Simulation summary

* Bi<sub>2</sub>Ba<sub>3</sub>O (Pbam): r2SCAN+rVV10 m<sub>h</sub>* along c 0.28 m0, hole mass along the a-axis 1.2 m0, b-axis hole mass m<sub>h</sub>,b 3.0 m0